{"compound": "an α-In2Se3-type monolayer of Ga2Se3", "system": "at +2% biaxial strain, uniform polarization reversal at fixed lattice, starting with the fourfold metal below and sixfold above, s is the path length over all atoms", "method": "r2SCAN+rVV10", "remark": "not checked against measurements", "vacuum-to-vacuum electrostatic potential step (top minus bottom, s = 2.04 Å) [V]": -0.17, "vacuum-to-vacuum electrostatic potential step (top minus bottom, s = 2.33 Å) [V]": 0.00}